Calculated properties

With a mean-field microkinetic model on optB88-vdW//rev-vdW-DF2 (worse than guessing on published processes), we obtain for thermal ALD of Rh on Rh(211) from Rh(MeCp)(chd), then O2, then H2 (doses: 10 Pa for 2 s then 100 Pa for 10 s then 100 Pa for 10 s, with 5 s purges, chd: 1,3-cyclohexadiene) (remark: this model missed its lab check; every site acts as a step edge in the model; the precursor already loosens a ligand as it lands; the model has no sink for the precursor's carbon, so any that stays limits growth; unlimited, CVD-like growth from an endless supply of gas, with solid C favoured; not yet steady) a net Rh growth per cycle (100 °C) of 1300 atoms/nm².